At the DFT-HSE06 level, a hydrogen–aluminum defect pair (H(i)–Al(Ge)) in Ge-I (in its lowest form at each charge) (remark: it may have changed its form) shows a formation energy relative to the unstrained crystal at -2% biaxial strain in the (001) plane, most stable orientation, defect charge 0 of 124 meV.

At the DFT-HSE06 level, a tin–platinum defect pair (Sn(Si)–Pt(Si)) in Si-I (in its lowest form at each charge) (remark: a charge isn't stable at this strain) shows a strain-induced change in formation energy of the defect in charge state -1 with the Fermi level at the valence band maximum, most favourable orientation, (001) biaxial strain of -2% of -135 meV.

According to DFT-HSE06, a vacancy–tellurium defect pair (V(Ga)–Te(P)) in 3C-GaP (in its lowest form at each charge) (remark: the spin is unsure; it may have changed its form; not checked against measurements) has a formation energy relative to the unstrained crystal at -2% biaxial strain in the (001) plane, most stable orientation, defect charge 0 of -80 meV.

At the DFT-HSE06 level, a hydrogen–sulfur defect pair (H(i)–S(P)) in ZB InP (in its lowest form at each charge) (remark: the pair may not be bound; it may have changed its form) shows a strain-induced change in formation energy of the defect in charge state +2 with the Fermi level at the valence band maximum, most favourable orientation, (001) biaxial strain of -2% of 272 meV.